DFT results

Formula, Space group, Method, Result
La₃Cu₂Zn₂P₄, "P3̄m1, no. 164", DFT-r2SCAN, interband ε2 (0.5 eV) 5.8; interband ε2 (0.75 eV) 2.3; interband ε2 (1 eV) 3.4; interband ε2 (1.25 eV) 6.9; interband ε2 (1.5 eV) 15; interband ε2 (2 eV) 12
CrNi₂B₄, "Immm, no. 71", DFT-r2SCAN, colour CIELAB (L*) 77; colour CIELAB (a*) 1; colour CIELAB (b*) 4; colour CIELAB (C*) 4
NaSnMoF6, P-31c, r²SCAN+U, energy above hull 53 meV/atom; density 4.20 g/cm³; formation energy with spin-orbit coupling -2.681 eV/atom
Rh₃Zn₂Sn, "P3̄m1, no. 164", DFT-r2SCAN, mean Bader basin volume (Rh) 16.8 Å³; mean Bader basin volume (Zn) 10.9 Å³; mean Bader basin volume (Sn) 14.4 Å³
Ti₃Zn₂Ga₄, "C2/m, no. 12", DFT-r2SCAN, plasma frequency 3.01 eV; rms Fermi velocity 4.05 ×10⁵ m/s; resistivity times mean free path 23.2 ×10⁻¹⁶ Ω m²; lowest plasma frequency 1.81 eV; highest plasma frequency 4.47 eV; resistivity times mean free path along best axis 11.4 ×10⁻¹⁶ Ω m²
Al5P3Se3, Pmm2, DFT-r2SCAN, energy above hull 5 meV/atom; cohesive energy 4.10 eV/atom; density 3.11 g/cm³
In₅Se₅Cl, "P2₁/m, no. 11", r²SCAN+rVV10, formation energy -0.74 eV per atom
YNiRuSi2, I-4m2, DFT-r2SCAN, unscreened plasma energy of free electrons 4.17 eV; least unscreened plasma energy over polarisations 3.68 eV; lowest plasmon 17.06 eV; plasmonic quality −ε1/ε2 at 633 nm 0.33; sunlight absorbed by an opaque piece 43 %; daylight through a 10 nm film 34 %
Sr₄GaON₃, "Pbca, no. 61", DFT-r2SCAN, electron mass (along b) 0.31 m_e; electron mass (along c) 0.32 m_e; electron mass (along a) 0.32 m_e
CsLi₂CeBr₆, "R3̄, no. 148", r²SCAN+U, electron density of states mass 27 m_e; effective density of conduction states at 300 K 3.5e+21 per cm³; distance to the next conduction band of its spin 0.00 eV; distance to the conduction bottom of the other spin 0.84 eV; hole density of states mass 22 m_e; effective density of valence states at 300 K 2.5e+21 per cm³
RuV₅Te₁₂, "C2/m, no. 12", r²SCAN+rVV10, magnetic moment 0.40 μB per atom
La₄RuAg₂, "C2/m, no. 12", DFT-r2SCAN, states at the Fermi level 0.85 per eV per atom
VCl₂F₂, "P2/c, no. 13", r²SCAN+U+rVV10, quadrupole coupling size (Cl) 18.2 MHz; highest NQR line (Cl) 9.27 MHz; field gradient Vzz (F) 7.53 ×10²¹ V/m²; field gradient's asymmetry (F) 0.86
GdPdSbO₆, "P312, no. 149", DFT-r2SCAN, electron density of states mass 2.6 m_e; effective density of conduction states at 300 K 1e+20 per cm³; distance to the next conduction band of its spin 0.30 eV; distance to the conduction bottom of the other spin 0.06 eV; hole mass 3.5 m_e; hole density of states mass 8.6 m_e
Ti₄AuSnC₂, "P6̄m2, no. 187", DFT-r2SCAN, states at the Fermi level 0.66 per eV per atom
HoTmO₂(OH)₂, "Pm, no. 6", DFT-r2SCAN, distance to the next valence band 0.38 eV
Ag2VSe4, P-42m, r²SCAN+rVV10, formation energy -0.31 eV per atom
TlHgGaF₆, "P312, no. 149", DFT-r2SCAN, nearest neighbours (Ga–F) 1.90 Å; nearest neighbours (Hg–F) 2.31 Å; nearest neighbours (Tl–F) 2.78 Å
TlZnGaBr₄, "P2₁/m, no. 11", r²SCAN+rVV10, field gradient Vzz (Ga) 2.41 ×10²¹ V/m²; field gradient's asymmetry (Ga) 0.20; quadrupole coupling size (Ga) 9.96 MHz; highest NQR line (Ga) 5.01 MHz
Rb₃Ac₂UTe₆, "C2/m, no. 12", r²SCAN+rVV10 shifted to the HSE06 gap, calculated onset above band gap 0.04 eV; onset of direct absorption at 10 per μm 3.62 eV; direct absorption at 589 nm 4.4 per μm; efficiency of an ideal solar cell 0.5 μm thick by direct absorption 25.7 %
La₂Al₃Ge, "Pmm2, no. 25", DFT-r2SCAN, width of hyperbolic range 0.00 eV; mean interband ε2 from 800 to 2500 nm 20
Ca₈NiAu₂, "C2/m, no. 12", DFT-r2SCAN, mean Bader basin volume (Ca) 24.0 Å³; mean Bader basin volume (Ni) 48.2 Å³; mean Bader basin volume (Au) 57.7 Å³
MgZr₄O₉, "C2/m, no. 12", r²SCAN+SOC, valence spin splitting 0.00 meV; valence spin splitting coefficient α 0.00 eV Å; conduction spin splitting 0.00 meV; conduction spin splitting coefficient α 0.00 eV Å
ReOs3, P63/mmc, DFT-r2SCAN, mean Bader basin volume (Re) 13.2 Å³; mean Bader basin volume (Os) 14.5 Å³
MgTiAu₂, "Pmmm, no. 47", DFT-r2SCAN, states at the Fermi level 0.52 per eV per atom
BaPd₅Ag₇, "Imm2, no. 44", DFT-r2SCAN, mean Bader charge (Ba) 1.33 e; mean Bader charge (Pd) -0.30 e; mean Bader charge (Ag) 0.02 e
Li₄SrN₂, "I4₁/amd, no. 141", DFT-r2SCAN, hole mass (in the ab plane) 3.1 m_e
Ba₄CaCu₃O₉, "Pm3̄n, no. 223", DFT-r2SCAN, shear modulus 51.5 GPa; Young's modulus 133 GPa; Poisson ratio 0.29; density 5.87 g/cm³; hydrostatic bulk modulus 105 GPa; universal anisotropy index 0.33
BaAgAl₂Sn, "I4mm, no. 107", DFT-r2SCAN, volume 25.0 Å³ per atom
C₁₈H₂₄N₄O₈S₂, "P1̄, no. 2", r²SCAN+SOC, valence spin splitting 0.00 meV; valence spin splitting coefficient α 0.00 eV Å; conduction spin splitting 0.00 meV; conduction spin splitting coefficient α 0.00 eV Å
BiMnIrO6, P42nm, r²SCAN+U, "electrons per atom (filled shells, Bi 6s) 1.3; band centre from the Fermi level (filled shells, Bi 6s) -9.50 eV; electrons per atom (filled shells, Bi 6p) 1.1; band centre from the Fermi level (filled shells, Bi 6p) -5.56 eV; electrons per atom (filled shells, Mn 3d) 4.9; band centre from the Fermi level (filled shells, Mn 3d) -3.81 eV"
KTl(SH)₂, "I4/m, no. 87", DFT-r2SCAN, energy above hull 10 meV/atom; cohesive energy 2.85 eV/atom; density 4.05 g/cm³; formation energy with spin-orbit coupling -0.577 eV/atom